Simulation summary

crystal  symmetry  system  experimental value  theory  calculated band gap [eV]
Al4AuCuSc6  I4/mmm  -  -  HSEsol  0.00
CoZrGe  Pnma  +1% uniaxial deformation along [010]  -  HISS  0.00
CSe2  Cmce  -  -  rVV10  1.63
CdAu2SiSe4  Pmn21  -  -  DFT-PBEsol  0.72
VPO5  C2/c  -  -  DFT-r2SCAN  1.49
Al2Ni5Mg  I4/mmm  -  -  DFT-PBEsol  0.00
α-Zn3P2  P42/nmc  at 10 GPa  Zn3P2 (P42/nmc) at ambient pressure: band gap 1.5 eV (300 K, direct)  DFT-r2SCAN  0.62
Ta3Mo5  Imm2  at 8 GPa  -  HSE12s  0.00
In2Sn2Te5  P3m1  P3m1 ordering, 36% unlike pairs  -  rMS-RPBEl  0.00
Co2AgCu  I-4m2  -  -  PBEsol+DMFT  0.00
Cd2Ga2O5  R3m  -  -  DFT-HSE06  1.35
GaPd2  I4/mcm  -  -  DFT-HSE06  0.00
C4O6  P21/c  -  -  HSE06+D3(BJ)  4.91
NbTaO5  Pm  -  -  DFT-r2SCAN  2.17
BiK2RbCs3As  P3m1  -  -  vdW-DF2  0.00
BaAgSn6  P4/mmm  -  -  DFT (LDA)  0.00